Simulation summary

Task: estimate the r²SCAN on r²SCAN+rVV10 geometries result for reacted NEt3 (turned into C6H16N (with H from the slab, with no bond to the surface)) on amorphous SiO2 with a surface OH density of 4.1 nm⁻² (adsorbed at an areal density of 0.69/nm²) (remark: one small patch, and a learned potential made the glass; the surface is metastable, as it has a lower form; other products may be lower).
Answer: adsorbate-induced vacuum level shift relative to the adsorbate-free surface -0.56 eV

Q: What does r²SCAN on r²SCAN+rVV10 geometries give for reacted CF3COOH (split into C2F3O2 (on Si) and H (on N)) on a-Si3N4 surface at coverages of 4.3 nm⁻² for NH2 and 4.3 nm⁻² for NH (adsorbed at an areal density of 0.86/nm²) (remark: one small patch, and a learned potential made the glass; the surface is metastable, as it has a lower form; other products may be lower)?
A: The adsorbate-induced vacuum level shift relative to the adsorbate-free surface is 0.69 eV.

Task: estimate the r²SCAN on r²SCAN+rVV10 geometries result for reacted WOCl4 (split into Cl2OW (on Si) and 2 × Cl (on Si)) on bare Si(100), with buckled dimers (p(2×2)) (coverage 0.85 per nm²) (remark: other products may be lower).
Answer: adsorbate-induced vacuum level shift relative to the adsorbate-free surface -0.02 eV

Q: What does r²SCAN on r²SCAN+rVV10 geometries give for intact adsorbed benzaldehyde on hydroxylated (-111) face of monoclinic-phase HfO2 bearing 2.3 terminal and 2.3 bridging OH groups per square nanometer (adsorbed at an areal density of 0.76/nm²)?
A: The adsorbate-induced vacuum level shift relative to the adsorbate-free surface is -0.90 eV.

Task: estimate the r²SCAN on r²SCAN+rVV10 geometries result for intact adsorbed XeF2 on bare non-crystalline InGaZnO4 (adsorbed at an areal density of 0.86/nm²) (remark: one small patch, and a learned potential made the glass; at best metastable, as a reacted form is lower).
Answer: adsorbate-induced vacuum level shift relative to the adsorbate-free surface -0.39 eV

Task: estimate the r²SCAN on r²SCAN+rVV10 geometries result for intact adsorbed H2S on amorphous Al2O3 with 7.2 F atoms/nm² (adsorbed at an areal density of 0.90/nm²) (remark: one small patch, and a learned potential made the glass; the surface is metastable, as it has a lower form; a bond of the surface opens).
Answer: adsorbate-induced vacuum level shift relative to the adsorbate-free surface -0.44 eV

Task: estimate the r²SCAN on r²SCAN+rVV10 geometries result for reacted hexafluorobutadiene (split into C4HF5 (with H from the slab, on N) and F (with no bond to the surface)) on AlN(0001) with its top Al layer fully capped by NH2 and NH3 in a 3:1 ratio (adsorbed at an areal density of 1.00/nm²) (remark: the slab has an unscreened polarization field; other products may be lower).
Answer: adsorbate-induced vacuum level shift relative to the adsorbate-free surface 1.80 eV